{"compound": "gaseous SiPh(OMe)3", "system": "name: trimethoxy(phenyl)silane", "method": "binary-encounter-Bethe (BEB) theory on Hartree-Fock orbitals with an ωB97M-V threshold", "remark": "not checked against measurements", "peak value of the total electron ionisation cross-section Q_ion [Å²]": 27.0, "electron kinetic energy at the ionisation cross-section peak (E_peak) [eV]": 80}
{"compound": "gaseous Cd(OH)2", "system": "name: dihydroxocadmium", "method": "binary-encounter-Bethe (BEB) theory on Hartree-Fock orbitals with an ωB97M-V threshold", "remark": "not checked against measurements", "peak value of the total electron ionisation cross-section Q_ion [Å²]": 7.99, "electron kinetic energy at the ionisation cross-section peak (E_peak) [eV]": 96}
{"compound": "gaseous CuF(OH)", "system": "name: fluoro(hydroxo)copper", "method": "binary-encounter-Bethe (BEB) theory on Hartree-Fock orbitals with an ωB97M-V threshold", "remark": "not checked against measurements; Hartree-Fock's electronic state may differ from DFT's", "peak value of the total electron ionisation cross-section Q_ion [Å²]": 5.55, "electron kinetic energy at the ionisation cross-section peak (E_peak) [eV]": 115}
{"compound": "gaseous AuMe3", "system": "name: trimethylgold", "method": "binary-encounter-Bethe (BEB) theory on Hartree-Fock orbitals with an ωB97M-V threshold", "remark": "not checked against measurements; Hartree-Fock's electronic state may differ from DFT's", "peak value of the total electron ionisation cross-section Q_ion [Å²]": 14.7, "electron kinetic energy at the ionisation cross-section peak (E_peak) [eV]": 76}
{"compound": "gaseous Ga(NEtMe)2", "system": "name: bis(ethylmethylamido)gallium", "method": "binary-encounter-Bethe (BEB) theory on Hartree-Fock orbitals with an ωB97M-V threshold", "remark": "not checked against measurements", "peak value of the total electron ionisation cross-section Q_ion [Å²]": 23.6, "electron kinetic energy at the ionisation cross-section peak (E_peak) [eV]": 76}
{"compound": "gaseous IrF2(OH)", "system": "name: difluoro(hydroxo)iridium", "method": "binary-encounter-Bethe (BEB) theory on Hartree-Fock orbitals with an ωB97M-V threshold", "remark": "not checked against measurements; Hartree-Fock's electronic state may differ from DFT's", "peak value of the total electron ionisation cross-section Q_ion [Å²]": 8.12, "electron kinetic energy at the ionisation cross-section peak (E_peak) [eV]": 104}
{"compound": "gaseous AlH(NiPr2)", "system": "name: (diisopropylamido)hydridoaluminium", "method": "binary-encounter-Bethe (BEB) theory on Hartree-Fock orbitals with an ωB97M-V threshold", "remark": "not checked against measurements", "peak value of the total electron ionisation cross-section Q_ion [Å²]": 21.5, "electron kinetic energy at the ionisation cross-section peak (E_peak) [eV]": 72}
{"compound": "gaseous Fe(CO)4(OH2)", "system": "name: aquatetracarbonyliron", "method": "binary-encounter-Bethe (BEB) theory on Hartree-Fock orbitals with an ωB97M-V threshold", "remark": "not checked against measurements; its ionization threshold is unsure; Hartree-Fock's electronic state may differ from DFT's", "peak value of the total electron ionisation cross-section Q_ion [Å²]": 15.5, "electron kinetic energy at the ionisation cross-section peak (E_peak) [eV]": 103}
{"compound": "gaseous Co(SiCl3)(CO)2", "system": "name: dicarbonyl(trichlorosilyl)cobalt", "method": "binary-encounter-Bethe (BEB) theory on Hartree-Fock orbitals with an ωB97M-V threshold", "remark": "not checked against measurements; its ionization threshold is unsure; Hartree-Fock's electronic state may differ from DFT's; a ground state's spin is unsure", "peak value of the total electron ionisation cross-section Q_ion [Å²]": 18.7, "electron kinetic energy at the ionisation cross-section peak (E_peak) [eV]": 86}
{"compound": "gaseous ZnMe2", "system": "name: dimethylzinc", "method": "binary-encounter-Bethe (BEB) theory on Hartree-Fock orbitals with an ωB97M-V threshold", "remark": "not checked against measurements", "peak value of the total electron ionisation cross-section Q_ion [Å²]": 9.07, "electron kinetic energy at the ionisation cross-section peak (E_peak) [eV]": 76}
{"compound": "gaseous MoO2ClBr", "system": "name: bromochlorodioxomolybdenum", "method": "binary-encounter-Bethe (BEB) theory on Hartree-Fock orbitals with an ωB97M-V threshold", "remark": "not checked against measurements; Hartree-Fock's electronic state may differ from DFT's", "peak value of the total electron ionisation cross-section Q_ion [Å²]": 12.2, "electron kinetic energy at the ionisation cross-section peak (E_peak) [eV]": 81}
{"compound": "gaseous Si(SiH3)3", "system": "name: tris(silyl)silicon", "method": "binary-encounter-Bethe (BEB) theory on Hartree-Fock orbitals with an ωB97M-V threshold", "remark": "not checked against measurements", "peak value of the total electron ionisation cross-section Q_ion [Å²]": 16.9, "electron kinetic energy at the ionisation cross-section peak (E_peak) [eV]": 58}
{"compound": "gaseous IF4", "system": "name: iodine tetrafluoride", "method": "binary-encounter-Bethe (BEB) theory on Hartree-Fock orbitals with an ωB97M-V threshold", "remark": "not checked against measurements", "peak value of the total electron ionisation cross-section Q_ion [Å²]": 7.17, "electron kinetic energy at the ionisation cross-section peak (E_peak) [eV]": 114}
{"compound": "gaseous GeCl2(NH2)", "system": "name: amidodichlorogermanium", "method": "binary-encounter-Bethe (BEB) theory on Hartree-Fock orbitals with an ωB97M-V threshold", "remark": "not checked against measurements", "peak value of the total electron ionisation cross-section Q_ion [Å²]": 11.6, "electron kinetic energy at the ionisation cross-section peak (E_peak) [eV]": 70}
{"compound": "gaseous Rh(C5Me5)(CO)", "system": "name: carbonyl(pentamethylcyclopentadienyl)rhodium", "method": "binary-encounter-Bethe (BEB) theory on Hartree-Fock orbitals with an ωB97M-V threshold", "remark": "not checked against measurements; Hartree-Fock's electronic state may differ from DFT's; a ground state's spin is unsure", "peak value of the total electron ionisation cross-section Q_ion [Å²]": 32.0, "electron kinetic energy at the ionisation cross-section peak (E_peak) [eV]": 77}
{"compound": "gaseous MnOBr", "system": "name: bromooxomanganese", "method": "binary-encounter-Bethe (BEB) theory on Hartree-Fock orbitals with an ωB97M-V threshold", "remark": "not checked against measurements; its ionization threshold is unsure; Hartree-Fock's electronic state may differ from DFT's; spin-contaminated", "peak value of the total electron ionisation cross-section Q_ion [Å²]": 8.26, "electron kinetic energy at the ionisation cross-section peak (E_peak) [eV]": 74}
{"compound": "gaseous Si(NHtBu)2", "system": "name: bis(tert-butylamido)silicon", "method": "binary-encounter-Bethe (BEB) theory on Hartree-Fock orbitals with an ωB97M-V threshold", "remark": "not checked against measurements", "peak value of the total electron ionisation cross-section Q_ion [Å²]": 28.7, "electron kinetic energy at the ionisation cross-section peak (E_peak) [eV]": 74}
{"compound": "gaseous SiH3(NEt2)", "system": "name: (diethylamino)silane", "method": "binary-encounter-Bethe (BEB) theory on Hartree-Fock orbitals with an ωB97M-V threshold", "remark": "not checked against measurements", "peak value of the total electron ionisation cross-section Q_ion [Å²]": 16.9, "electron kinetic energy at the ionisation cross-section peak (E_peak) [eV]": 73}
{"compound": "gaseous MoCl5(OMe2)", "system": "name: pentachloro(dimethyl ether)molybdenum", "method": "binary-encounter-Bethe (BEB) theory on Hartree-Fock orbitals with an ωB97M-V threshold", "remark": "not checked against measurements; its ionization threshold is unsure; Hartree-Fock's electronic state may differ from DFT's", "peak value of the total electron ionisation cross-section Q_ion [Å²]": 26.0, "electron kinetic energy at the ionisation cross-section peak (E_peak) [eV]": 75}
{"compound": "gaseous La(SiH3)Cl2", "system": "name: dichloro(silyl)lanthanum", "method": "binary-encounter-Bethe (BEB) theory on Hartree-Fock orbitals with an ωB97M-V threshold", "remark": "not checked against measurements; Hartree-Fock's electronic state may differ from DFT's", "peak value of the total electron ionisation cross-section Q_ion [Å²]": 16.3, "electron kinetic energy at the ionisation cross-section peak (E_peak) [eV]": 63}
{"compound": "gaseous GaCl2(NSi2H6)", "system": "name: dichloro(disilylamido)gallium", "method": "binary-encounter-Bethe (BEB) theory on Hartree-Fock orbitals with an ωB97M-V threshold", "remark": "not checked against measurements", "peak value of the total electron ionisation cross-section Q_ion [Å²]": 17.8, "electron kinetic energy at the ionisation cross-section peak (E_peak) [eV]": 70}
{"compound": "gaseous CrCl4", "system": "name: chromium tetrachloride", "method": "binary-encounter-Bethe (BEB) theory on Hartree-Fock orbitals with an ωB97M-V threshold", "remark": "not checked against measurements; its ionization threshold is unsure; Hartree-Fock's electronic state may differ from DFT's", "peak value of the total electron ionisation cross-section Q_ion [Å²]": 15.2, "electron kinetic energy at the ionisation cross-section peak (E_peak) [eV]": 72}
{"compound": "gaseous BiH2", "system": "name: bismuth dihydride", "method": "binary-encounter-Bethe (BEB) theory on Hartree-Fock orbitals with an ωB97M-V threshold", "remark": "not checked against measurements", "peak value of the total electron ionisation cross-section Q_ion [Å²]": 6.25, "electron kinetic energy at the ionisation cross-section peak (E_peak) [eV]": 48}
{"compound": "gaseous MnCl(CO)5", "system": "name: pentacarbonylchloromanganese", "method": "binary-encounter-Bethe (BEB) theory on Hartree-Fock orbitals with an ωB97M-V threshold", "remark": "not checked against measurements; its ionization threshold is unsure; Hartree-Fock's electronic state may differ from DFT's", "peak value of the total electron ionisation cross-section Q_ion [Å²]": 18.7, "electron kinetic energy at the ionisation cross-section peak (E_peak) [eV]": 95}